formula & symmetry & theory & atomic volume [Å³/atom] \\
\hline
Ru$_{3}$Sc$_{5}$ & P6$_{3}$/mcm, No. 193 & PBEsol & 18.3 \\